Calculations on Sc₂CSe(11-20) in R3m (film thickness 5.6 Å) with DFT-r2SCAN yield a calculated band-gap energy of 1.04 eV.